At the r²SCAN level, tetragonal NaScF4 (space group P4/mmm) shows a density of 3.471 g/cm³, a mean distance to the nearest neighbour of 2.181 Å, a lattice constant a of 3.579 Å, a lattice constant c of 5.375 Å and a mean distance from the Na site to its 8 nearest neighbours of 2.331 Å.
According to r²SCAN, orthorhombic Ag2Y3 (space group Cmmm) has a density of 5.992 g/cm³, a mean distance to the nearest neighbour of 2.930 Å, a lattice constant a of 4.889 Å, a lattice constant b of 14.54 Å, a lattice constant c of 3.761 Å and a mean distance from the Ag site to its 9 nearest neighbours of 3.058 Å.